Simulation summary

Crystal & Symmetry & System & measured & Functional & Remark & Electron effective mass [m_0] \\
\hline
LiBSe$_2$ & I$\bar{4}$2d, no. 122 & -1.5% strain applied along the [001] axis & - & rSCAN & - & 0.41 \\
C$_2$MgN$_2$Se$_2$ & P2$_1$/c, no. 14 & - & - & r²SCAN+D3(BJ) & - & 1.25 \\
CdI2-type NiO$_2$ & - & +0.8% strain applied along the [1$\bar{1}$00] axis & - & MGGAC & doubtful & 0.92 \\
Al$_2$YLaO$_6$ & Imm2, no. 44 & -0.8% strain applied along the [100] axis & - & PBEsol & - & 0.78 \\
MgSe2 & Pa-3 & on the lattice of MgTe2 & - & rSCAN & - & 0.67 \\
RuCaO$_4$ & I4$_1$/amd, no. 141 & (001) biaxial strain, ε$_∥$ = -3%, ε$_⊥$ = 0 & - & PBEsol & doubtful & 3.01 \\
SrCsCO$_3$F & P$\bar{6}$m2, no. 187 & biaxial ε$_∥$ = -3%, (11$\bar{2}$0) plane & - & GLLB-SC & - & 0.55 \\
AsOF & Cc, no. 9 & - & - & r²SCAN+D3(BJ) & - & 0.88 \\
Mg$_2$K$_3$F$_7$ & I4/mmm, no. 139 & biaxial ε$_∥$ = -1%, (001) plane & - & r2SCAN & - & 0.62 \\
SAsF$_3$ & Pnma, no. 62 & - & - & rev-vdW-DF2 & doubtful: it relaxed to a cell whose proportions differ from the given one's by over 8% & 0.82 \\
Ag$_2$SiSe$_3$ & Cmc2$_1$, no. 36 & - & - & PBEsol & - & 0.09 \\
C$_6$H$_8$O$_4$ & P1, no. 1 & at 2 GPa & - & HSE06+D3 & doubtful & 2.11 \\
chalcopyrite-type ZnSiP$_2$ & - & biaxial ε$_∥$ = -2.4%, (110) plane & unstrained ZnSiP2 (I-42d): electron mass 0.4 m_e (single crystal) & HSE06 & - & 0.33 \\
BiGaWO6 & No. 149 & - & - & r2SCAN & - & 0.74 \\
C$_3$H$_9$ClSi & P2$_1$/m, no. 11 & at 1.5 GPa & - & r²SCAN+D3(BJ) & doubtful & 1.06 \\
Zn$_2$Mg$_2$STe$_3$ & R3m, no. 160 & - & - & r2SCAN & - & 0.18 \\
PtSeO$_4$ & Cmcm, no. 63 & at 5 GPa & - & HSE06 & - & 0.48 \\
Bi$_2$TaYO$_8$ & Imm2, no. 44 & - & - & HSE06 & - & 0.72 \\
B$_6$As$_5$Sb & Cm, no. 8 & - & - & PBEsol & doubtful & 0.29 \\
SiC & P3m1, no. 156 & biaxial ε$_∥$ = -1%, (11$\bar{2}$0) plane & unstrained SiC (phase not stated): electron mass 0.6 m_e (mean value) & GFN1-xTB (tight binding) & - & 0.61 \\
PdRbCsH$_4$ & I$\bar{4}$m2, no. 119 & - & - & PBEsol & - & 0.73 \\
SnClI & Pnma, no. 62 & - & - & rVV10 & - & 0.45 \\
CCl$_2$F$_3$I & Cmce, no. 64 & -1.2% strain applied along the [001] axis & - & rev-vdW-DF2 & - & 3.48 \\
Al$_3$Ga$_3$Sb$_2$PAs$_3$ & Cm, no. 8 & -1.5% strain applied along the [100] axis & - & HSE06 & - & 0.25 \\
SnPb$_3$Te$_4$ & C2/m, no. 12 & biaxial ε$_∥$ = -1%, (001) plane & - & MS2 & doubtful & 0.13 \\
Li2CdSiS2Se2 & Cc & +1.5% biaxial strain in the (001) plane & - & vdW-DF-C09 & - & 0.22 \\
PbRb$_2$F$_2$I$_4$ & I4/mmm, no. 139 & with the lattice vectors of Cs$_2$PbF$_2$I$_4$ & - & LDA & - & 0.45 \\
TiNBr & R$\bar{3}$m, no. 166 & biaxial ε$_∥$ = -0.75%, (0001) plane & - & r²SCAN+rVV10 & - & 1.26 \\
RhThAs & F$\bar{4}$3m, no. 216 & with the lattice vectors of ThRhSb & - & TASK & - & 0.07 \\
C$_6$H$_{11}$NO$_2$ & P$\bar{1}$, no. 2 & +1% strain applied along the [010] axis & - & HSE06+D3(BJ) & doubtful: a label or description may not fit the structure that was computed & 2.07 \\
GeH$_2$Cl$_2$ & C2/m, no. 12 & - & - & LDA & doubtful: it relaxed to a cell whose proportions differ from the given one's by over 8% & 0.46 \\
Rh2O3(II)-type In$_2$O$_3$ & - & sheared by +2.4% between the [001] and [010] axes & unstrained In2O3 (Ia-3): electron mass 0.3 m_e (density-of-states) & PBEsol & - & 0.14 \\